Calculated properties

Q: What does r²SCAN+rVV10 shifted to the HSE06 gap give for monoclinic C6H16F4N2Si (P2_1)?
A: The refractive index at 589 nm (nearly perpendicular to the bc plane) is 1.53, the refractive index at 589 nm (along b) is 1.53 and the refractive index at 589 nm (at 7° from c) is 1.54.

Q: What does r²SCAN+U shifted to the HSE06 gap give for rhombohedral CsUI6 (R-3)?
A: The refractive index at 589 nm (across c) is 2.08 and the refractive index at 589 nm (along c) is 2.43.

Task: estimate the r²SCAN shifted to the HSE06 gap result for triclinic TlC3H2Se (P-1).
Answer: refractive index at 589 nm (at 34° from a) 2.75, refractive index at 589 nm (at 53° from b) 2.77 and refractive index at 589 nm (at 34° from c) 2.92

Q: What does r²SCAN+rVV10 shifted to the HSE06 gap give for Tl2RuBr6 (C2/m)?
A: The refractive index at 589 nm (at 22° from c) is 2.89, the refractive index at 589 nm (along b) is 3.08 and the refractive index at 589 nm (at 22° from a) is 3.27.